Crystal  Space group  Method  Energy above the hull (EAH) [meV per atom]  Mass per unit volume [g/cm³]
Ba2MnO6H6  P21/c  r2SCAN+U  0.0  4.35